Calculated properties

trigonal MoNbN$_{2}$ (P3m1), sheared by +1.5% between the [1$\bar{1}$00] and [0001] axes
functional: PBEsol
electronic density of states near the Fermi level (within about 0.2 eV): 0.323 states/eV per atom

Pd2Ni2SeSTe2 (P3m1)
functional: PBE
formation energy from the elements: -0.21 eV/atom

orthorhombic Fe$_{10}$V$_{2}$Lu (Immm)
functional: PBE
unit-cell edge length a: 4.670 Å
cell length b: 8.366 Å
cell length c: 8.447 Å

SnPtSe4 (P2/m), -0.5% biaxial strain in the (100) plane
functional: LDA
theoretical direct band gap: 0.615 eV

ScAsSe$_{2}$Te, free-standing 2D crystal
functional: HSE06
remark: doubtful
electron affinity χ: 5.18 eV

trigonal CoMo$_{2}$MnGe$_{2}$ (P3m1)
functional: vdW-DF-cx
electronic density of states near the Fermi level (within about 0.2 eV): 0.652 states/eV per atom
spin polarization around the Fermi energy: -0.25 %
largest atomic spin magnetic moment: 2.670 μB

NbW2Mo3S6Se6 (P-62m), +3% uniaxial strain along [0001]
functional: GFN1-xTB (tight binding)
V/N: 18.5 Å3/atom

trigonal AlGaBN$_{3}$ (P3m1)
functional: PBE
directionally averaged hole effective mass (harmonic mean): 0.675 m_0

orthorhombic Tl$_{4}$Cl$_{3}$Br (Pmmm)
functional: HSE06@PBE
theoretical band gap E$_{g}$: 2.07 eV

tetragonal hafnium zirconate (HfZrO$_{4}$) (P4/mmm), at 2 GPa
functional: PET-MAD-S 1.6 (machine-learned potential)
V/N: 10.8 Å3/atom

trigonal Al$_{4}$Cu$_{3}$Ag$_{2}$Ni$_{3}$ (P3m1)
functional: PBEsol
electronic density of states near the Fermi level (within about 0.4 eV): 0.403 states/eV per atom

monoclinic Al$_{2}$Ga$_{4}$N$_{5}$Sb (Pm)
functional: PET-MAD-S 1.6 (machine-learned potential)
remark: without LO-TO splitting
highest optical phonon frequency at Γ: 750 cm⁻¹

orthorhombic Ni$_{3}$Co (Cmmm)
functional: MEAM (force field)
remark: without LO-TO splitting
highest optical phonon frequency at Γ: 316 cm⁻¹

hexagonal Co$_{2}$Li$_{9}$Ba (P6/mmm)
functional: PBEsol
V/N: 18.4 Å3/atom

w-BN (P63mc)
functional: LDA
formation energy from the elements: -1.58 eV/atom
lab value: formation enthalpy -262 kJ/mol (w-BN (wurtzitic), 298 K, derived from measured w-BN to h-BN transformation enthalpy, differential scanning calorimetry)

cubic dicopper oxide (Cu$_{2}$O) (Pn$\bar{3}$m)
functional: PBEsol
mass density: 6.270 g/cm³
average nearest-neighbour interatomic distance: 1.832 Å
unit-cell edge length a: 4.232 Å
average nearest-neighbor distance at the 2-coordinate Cu site: 1.832 Å
lab value: density 6 g/cm³ (cubic), a = 4.27 Å (cuprite)